DFT results

We ran ωB97M-V/SMD//B3LYP-D4 with no outer waters on [Ti(NO$_3$)(OH)(H$_2$O)$_4$]²⁺ dissolved in water (pentagonal bipyramidal, singlet, ligand bound by 2 O; ligand, in any protonation state: nitrate) and found that its Wiberg bond order between titanium and the coordinating oxygen of the ligand is 0.41, its Wiberg bond index (WBI) between Ti and the hydroxo ligand is 1.43, its smallest Ti–O(water) Wiberg bond index (WBI) is 0.35 and its maximum Ti–OH₂ Wiberg bond index is 0.42.
We ran ωB97M-V/SMD//B3LYP-D4 with no outer waters on [Ti(H$_3$SiO$_4$)(OH)$_5$]2- (solvent: water) (octahedral, singlet, ligand bound by 1 O, protonated at O ×3; ligand, in any protonation state: silicate) and found that its Wiberg bond order between titanium and the coordinating oxygen of the ligand is 0.61, its minimum titanium–hydroxide Wiberg bond index is 0.56 and its largest Wiberg index between titanium and any coordinated OH⁻ is 0.75.